DFT results

Crystal; System; Functional; Remark; Number of contacts per unit area between film O and electrode Ru atoms [per nm²]; Shortest contact distance between film O and electrode Ru atoms [Å]; Interatomic distance averaged over O(film)···Ru(electrode) contacts [Å]; Number of contacts per unit area between film Zr and electrode Ru atoms [per nm²]; Shortest contact distance between film Zr and electrode Ru atoms [Å]; Interatomic distance averaged over Zr(film)···Ru(electrode) contacts [Å]
shorted FeCAP made of (111)-oriented Pca21 Hf0.5Zr0.5O2 and Ru(0001) electrodes; 6 cation planes thick, ordered alloy, hcp Ru strained to fit the film, abrupt single-domain model, polarization counted from cubic fluorite, with Mg in place of all the outermost cations and 1 O removed for each outermost cation at its top interface, polarized away from the top interface, at the interface that the polarization points toward; r2SCAN+rVV10; not checked against measurements; 6.6; 2.04; 2.09; 17.7; 3.00; 3.43
Ru(0001)/ZrO2(100)/Ru(0001) heterostructure in short circuit with ZrO2 in the P42/nmc phase; 8 cation planes thick, clamped to the polar phase's lattice, pseudocubic indices, fourfold axis in the plane along the polar phase's long axis, hcp Ru strained to fit the film, abrupt single-domain model, at the narrower of its two interfaces; r2SCAN+rVV10; "not checked against measurements; the electrode is strained by up to 5.5%; the film's middle turned polar; the film reconstructed here"; 10.0; 1.97; 2.12; 27.5; 2.87; 3.36